DFT results

crystal  symmetry  theory  result
PbSi3Te4  Pm-3m  r²SCAN+rVV10  calculated density 6.14 g/cm3; energy relative to competing phases 368 meV/atom; crystal binding energy relative to isolated atoms 3.26 eV atom⁻¹; DOS(EF) 0.05 per eV per atom
Ba2ZnWO6  Fm-3m, No. 225  G₀W₀@r²SCAN (with r²SCAN's spin-orbit coupling added)  calculated lowest direct G₀W₀ quasiparticle gap including SOC 4.87 eV; calculated energy difference between the lowest direct and fundamental quasiparticle gaps (G₀W₀ including spin–orbit coupling) 0.06 eV
Li12Pa3WSe16  P1  HSE06  calculated energy band gap 1.28 eV
CaHgO2  R-3m  a search for hops corrected in HSE06 (with a learned potential, which alone relaxed some or all structures)  HSE06 diffusion barrier for interstitial copper along the most favourable path 0.904 eV